First-principles data

tetragonal strontium titanium trioxide, Rh_{Ti}, charge +1, spin 1, about C1 symmetry, nucleus: Ti with 6 O at 1.85 to 2.14 Å, 3.99 Å from the atom with the most spin, mean of 2 alike | PBEsol on HSE06 geometries (remark: hardly checked against measurements for such a metal; some of the distortion may be the host's own) | isotropic hyperfine parameter a for ⁴⁷Ti: 0.45 MHz | ⁴⁷Ti anisotropic hyperfine coupling b (A∥ = a + 2b): -0.04 MHz